the gas-phase dissociation SeCl(NMe2)⁺ → Se(NMe2)⁺ + Cl was studied in ωB97M-V//ωB97X-D3(BJ) (remark: not checked against measurements), where its dissociation energy (T = 0 K) equals 2.16 eV. Within ωB97M-V//ωB97X-D3(BJ), the gas-phase dissociation Mo(C2H4)(CO)2⁺ → Mo(CO)2⁺ + C2H4 (remark: not checked against measurements; a ground state's spin is unsure) is found to have a dissociation energy (T = 0 K) of 1.49 eV. the gas-phase dissociation PCl5⁺ (in loosely held pieces) → PCl4⁺ + Cl was studied in ωB97M-V//ωB97X-D3(BJ) (remark: not checked against measurements), where its dissociation energy (T = 0 K) equals 0.13 eV. Within ωB97M-V//ωB97X-D3(BJ), the gas-phase dissociation LaCl3(SMe2)⁻ → LaCl2(SMe2)⁻ + Cl (remark: not checked against measurements; a ground state's spin is unsure) is found to have a dissociation energy (T = 0 K) of 5.64 eV. Within ωB97M-V//ωB97X-D3(BJ), Rh(CO)2(NO)⁺ → CO⁺ + Rh(CO)(NO) (gas phase) (remark: not checked against measurements; unsure, as CCSD(T) disagrees) is found to have a dissociation energy (T = 0 K) of 7.37 eV. Within ωB97M-V//ωB97X-D3(BJ), the gas-phase dissociation CuCl(OH)⁺ → Cu(OH) + Cl⁺ (remark: not checked against measurements; the double hybrid and the other functionals disagree; unsure, as CCSD(T) disagrees; a ground state's spin is unsure) is found to have a dissociation energy (T = 0 K) of 5.37 eV. the gas-phase dissociation Si(OtBu)⁻ → Si⁻ + OtBu was studied in ωB97M-V//ωB97X-D3(BJ) (remark: not checked against measurements), where its dissociation energy (T = 0 K) equals 3.66 eV. Within ωB97M-V//ωB97X-D3(BJ), the fragmentation of gaseous BOBr⁺ to BO⁺ and a neutral Br atom (remark: not checked against measurements) is found to have a dissociation energy (T = 0 K) of 5.36 eV. Within ωB97M-V//ωB97X-D3(BJ), the unimolecular decomposition C2H5⁻ → H⁻ + C2H4 in vacuum (parent molecule: ethyl radical) (remark: not checked against measurements; more diffuse functions might bind the anion more; the ion is at best metastable) is found to have a dissociation energy (T = 0 K) of 0.53 eV. the gas-phase dissociation Hf(NH2)(NMe2)2⁺ → Hf(NH2)(NMe2) + NMe2⁺ was studied in ωB97M-V//ωB97X-D3(BJ) (remark: not checked against measurements; a ground state's spin is unsure; the ion is taken intact, though it has a lower isomer), where its dissociation energy (T = 0 K) equals 7.10 eV. Within ωB97M-V//ωB97X-D3(BJ), the gas-phase dissociation [(NbF5)2]⁺ → NbF5⁺ + NbF5 (remark: not checked against measurements) is found to have a dissociation energy (T = 0 K) of 1.34 eV. the unimolecular decomposition AsF2Br⁻ → F + AsFBr⁻ in vacuum was studied in ωB97M-V//ωB97X-D3(BJ) (remark: not checked against measurements; a ground state's spin is unsure), where its dissociation energy (T = 0 K) equals 4.54 eV.